Calculated properties

We ran HSEsol on Mg13ZnGe14Sb27P (P1) and found that its D_calc is 4.67 g cm⁻³ and its decomposition energy ΔEd (compound minus competing phases) is 103 meV atom⁻¹. When Ca6C9H9I2Br10 (P-3) is calculated with DFT-r2SCAN, the D_calc is 2.97 g cm⁻³, the decomposition energy ΔEd (compound minus competing phases) is 29 meV atom⁻¹ and the E_coh is 4.44 eV per atom. When YbCoGe2 (Cmcm) is calculated with DFT-r2SCAN, the D_calc is 8.94 g cm⁻³, the decomposition energy ΔEd (compound minus competing phases) is 13 meV atom⁻¹, the E_coh is 4.13 eV per atom and the total DOS at the Fermi energy is 0.86 per eV per atom. We ran DFT-r2SCAN on BaLaRuGeO (P4/nmm) and found that its D_calc is 6.94 g cm⁻³, its decomposition energy ΔEd (compound minus competing phases) is 117 meV atom⁻¹, its E_coh is 5.30 eV per atom and its total DOS at the Fermi energy is 0.63 per eV per atom. We ran DFT-r2SCAN on Al2VO4 (Imma) and found that its D_calc is 4.09 g cm⁻³, its decomposition energy ΔEd (compound minus competing phases) is 192 meV atom⁻¹ and its E_coh is 6.15 eV per atom. We ran DFT-PBEsol on Zr3Ir3GaSi2 (P-62m) and found that its D_calc is 11.26 g cm⁻³ and its total DOS at the Fermi energy is 0.38 per eV per atom. We ran DFT-r2SCAN on La3AlHf5Se3S10 (C2/m) and found that its D_calc is 5.93 g cm⁻³, its E_coh is 5.71 eV per atom and its total DOS at the Fermi energy is 0.323 per eV per atom. We ran DFT-r2SCAN on Y6ScZr3Pt6 (P312) and found that its D_calc is 9.46 g cm⁻³, its E_coh is 6.02 eV per atom and its total DOS at the Fermi energy is 1.062 per eV per atom. When Mn15O16 (I41/amd) is calculated with r2SCAN+U, the D_calc is 5.19 g cm⁻³ and the decomposition energy ΔEd (compound minus competing phases) is 14 meV atom⁻¹. When ordered Ba0.5Sr0.5Mg2N2 (P-3m1) is calculated with DFT-r2SCAN, the D_calc is 4.18 g cm⁻³, the decomposition energy ΔEd (compound minus competing phases) is 41 meV atom⁻¹ and the E_coh is 3.79 eV per atom. We ran r2SCAN+rVV10 on AcNbO4 (I41/a) and found that its D_calc is 7.03 g cm⁻³, its decomposition energy ΔEd (compound minus competing phases) is -99 meV atom⁻¹ and its E_coh is 7.13 eV per atom. When KScS2 (R-3m) is calculated with DFT-r2SCAN, the D_calc is 2.67 g cm⁻³, the decomposition energy ΔEd (compound minus competing phases) is -87 meV atom⁻¹ and the E_coh is 4.73 eV per atom. When Li2BeO2 (Ibam) is calculated with DFT-r2SCAN, the D_calc is 2.35 g cm⁻³, the decomposition energy ΔEd (compound minus competing phases) is 16 meV atom⁻¹ and the E_coh is 4.90 eV per atom. When ordered Sc0.125Al0.875N (Cm) is calculated with r2SCAN+rVV10, the D_calc is 3.32 g cm⁻³, the decomposition energy ΔEd (compound minus competing phases) is 88 meV atom⁻¹ and the E_coh is 5.96 eV per atom. We ran r2SCAN+rVV10 on ordered Cs0.25Rb0.75CdCl3 (Pm) and found that its D_calc is 3.80 g cm⁻³, its decomposition energy ΔEd (compound minus competing phases) is 13 meV atom⁻¹ and its E_coh is 3.02 eV per atom. We ran r2SCAN+rVV10 on Pb5Ti4O13 (C2) and found that its D_calc is 8.33 g cm⁻³ and its E_coh is 5.75 eV per atom.